crystal	space group	system	method	result
Z-phase NbCrN	-	-1% (001) biaxial strain	r²SCAN	lowest optical phonon at the zone centre (negative if imaginary) 144.3 cm⁻¹
1T-niobium ditelluride	P-3m1, No. 164	-	LDA	lowest optical phonon at the zone centre (negative if imaginary) 114.4 cm⁻¹
monoclinic carbon dioxide	C2, No. 5	-	GGA-PBEsol	lowest optical phonon at the zone centre (negative if imaginary) 144.7 cm⁻¹; mean electronic relative permittivity 2.800
GeSi7	P-43m	-2.25% biaxial strain in the (001) plane, other dimensions held	PET-OMat-S (machine-learned potential)	lowest optical phonon at the zone centre (negative if imaginary) 114.5 cm⁻¹